DFT results

Compound & Space group & System & Method & Remark & Result \\
\hline
alpha-quartz silica & #154 & Liᵢ-C_O pair, spin-polarized, total moment 2 μB at charge state +1 and 1 μB at charge state 0, not the lowest-energy structure but a metastable one at charge state 0 & HISS & the pair isn't bound at some charges; such values missed their lab check & relaxation energy (charge +1, from the geometry of charge 0) 1.36 eV; Huang Rhys factor (charge +1, from the geometry of charge 0) 24; effective phonon energy (charge +1, along the +1/0 configuration coordinate) 49 meV; relaxation energy (charge 0, from the geometry of charge +1) 1.41 eV; Huang Rhys factor (charge 0, from the geometry of charge +1) 23; effective phonon energy (charge 0, along the +1/0 configuration coordinate) 53 meV \\
alpha-quartz GeO2 & P3121 & interstitial Pt, in the lowest form on its migration path & HSE06 & a rival form or path lies close; not checked against measurements & lowest principal value of the elastic dipole (positive if it expands the crystal) (charge 0) 2.4 eV; middle principal value of the elastic dipole (positive if it expands the crystal) (charge 0) 4.8 eV; highest principal value of the elastic dipole (positive if it expands the crystal) (charge 0) 10.5 eV \\
amorphous GeSe₂ network & - & reaction Ge-Se + HF → Ge-F + H-Se of one molecule with one Ge-Se bond, single typical site: bond length 2.38 Å, Ge under attack with 4 Se neighbors, departing Se with 2 Ge neighbors and a bond angle of 80° & r2SCAN on r2SCAN+rVV10 geometries & barely checked against measurements; a learned potential made the glass; probably about 0.2 eV too low, to judge by coupled cluster on molecules & transition-state energy (relative to the free gas and the empty glass) 1.06 eV; activation barrier (from the molecule's lowest state beside the bond) 1.30 eV \\
SiC & P63mc & Fe on Si's site at the Si core of the basal 30° Shockley partial, 4H polytype, Burgers vector 1/3⟨1-100⟩, line along ⟨11-20⟩, glide plane (0001), core structure: glide set, with its core atoms paired along the line, one defect per 12.3 Å of line & dielectric-dependent r2SCAN hybrid on r2SCAN geometries & the same calculation in r2SCAN missed its lab check in Si & binding energy to the dislocation (positive if they attract, Fermi level at mid-gap, charge 0 at the core and -1 in the bulk) 0.98 eV \\
clean (110)-oriented GaAs surface & - & F atom (bonded to Ga of the surface; F-surface Ga 1.77 Å) of reacted NF3 (split into FN (on As and Ga) and 2 × F (on Ga)), θ = 0.74 nm⁻² & HSE06 ΔSCF on r2SCAN+rVV10 geometries & not checked against measurements; other products may be lower & core-level F 1s binding-energy shift (relative to F bonded to N in gaseous NF3) -6.93 eV \\
OC(O)CC(O)O(ads) → OC(O)CCO(ads) + O(ads) on the Ir(100) surface & - & - & RPBE//rev-vdW-DF2 & the saddle has no imaginary mode on a rigid slab & activation barrier from the adsorbed reactant 0.74 eV \\
wurtzite gallium nitride & #186 & O_N-Fe_Ga pair, charge 0, spin 2, about Cs symmetry, nucleus: Ga with 4 N at 1.90 to 1.96 Å, 3.28 Å from the atom with the most spin & DD-PBE0 on HSE06 geometries & the isotropic part lacks core polarization & isotropic ⁶⁹Ga hyperfine coupling a -3.79 MHz; axial ⁶⁹Ga hyperfine coupling b (A∥ = a + 2b) 0.51 MHz \\
short-circuited capacitor of tetragonal P4mm BaTiO₃ (001) between a SrO-terminated SrRuO₃(001) bottom electrode and a SrO-terminated SrMoO₃(001) top electrode & - & 17 cation planes thick, ending in TiO2, cubic perovskite SrRuO3 and cubic perovskite SrMoO3 strained to fit the film, abrupt single-domain model, polarized away from the top interface & TASK on r2SCAN+rVV10 geometries & the same calculation in HSE06 missed its lab check; sensitive to the k-mesh; sensitive to spin; a band edge is near the Fermi level in r2SCAN+rVV10, so carriers may spill into the film & electron barrier (interface that the polarization points away from) 0.50 eV; electron barrier (interface that the polarization points toward) 0.25 eV; hole barrier (interface that the polarization points away from) 2.12 eV; hole barrier (interface that the polarization points toward) 2.37 eV \\